Computed values

When AgInSe2 (silver indium selenide) (P4/nmm) is calculated with r²SCAN, the ΔEf is -0.40 eV/atom. In the lab, AgInSe2 (I-42d) shows a formation enthalpy of -241.8 kJ/mol, or -0.6265 eV/atom.
When the (110) surface of L10 AuCu (P4/mmm) (4.0 Å thick film) is calculated with EAM (force field), the γ_surf is 1.36 J/m2.
When Vac_{Al} (q = 0) in GaAlNAs (R3m) (pure-element reservoirs, 28-atom supercell) is calculated with PBE, the E_form is 0.49 eV.
We ran PBE on C_{i} (q = 0) in RuCuAl2 (P4/mmm) (periodic cell with 32 atoms) and found that its density of states within about 0.4 eV of the Fermi energy is 0.301 states/eV per atom.
We ran PBE on a (110) film of GaAs (gallium arsenide) (t ≈ 10 Å, outermost As atoms replaced with Sb) and found that its ionization energy is 4.45 eV.
We ran PBEsol on In3GaSb2P2 (Amm2) and found that its ΔEf is -0.09 eV/atom.
We ran PBE on a neutral Sn vacancy (site 2 of 2) in SnO2 (Cmmm) (under -2.4% of biaxial strain in the (110) plane, 24-atom cell, O-rich) (remark: doubtful) and found that its E_form is 6.76 eV.
We ran WC on In3Ga3P2As4 (C222) and found that its theoretical Eg is 0.00 eV.
When B2 LuAu (Pm-3m) is calculated with WC, the density of states within about 0.2 eV of the Fermi energy is 0.483 states/eV per atom and the Fermi velocity averaged over the Fermi surface is 7.233 10⁵ m/s.
We ran r²SCAN on the (001) surface of IrTe2 (iridium ditelluride) (C2/m) (9.0 Å thick film) (remark: doubtful: it includes the strain energy of another functional's geometry) and found that its γ_surf is 0.82 J/m2.
When a sheet of ScGe2SbSe5 (P3m1) (layer number N = 1) is calculated with r²SCAN (remark: doubtful: it includes the strain energy of another functional's geometry), the ΔEf is -0.65 eV/atom.
We ran r²SCAN on NaKCl2 (Cmcm) and found that its CBM effective mass is 0.47 m₀.
When Vac_{C} (q = 0) (site 1 of 5) in Al4HfZrC5 (R3m) (pure-element reservoirs, 33-atom supercell) is calculated with PBE (remark: doubtful: it includes the strain energy of another functional's geometry), the E_form is 0.81 eV.
We ran vdW-DF-cx on a neutral Sc vacancy in Sc3AlN4 (Pm-3m) (32-atom cell) (remark: doubtful: the moment doesn't fit the electron count, so bands are partly filled on this k-mesh) and found that its theoretical width of the largest electronic gap close to EF is 0.489 eV and its theoretical energy separation between the highest filled and lowest empty states is 0.000 eV.
We ran PBE on Ti2WMoSi4 (Pmm2) and found that its density of states within about 0.4 eV of the Fermi energy is 0.465 states/eV per atom.
When a sheet of SrZrTe6 (Amm2) (layer number N = 1) is calculated with PBE+D3(BJ), the density of states within about 0.2 eV of the Fermi energy is 0.356 states/eV per atom.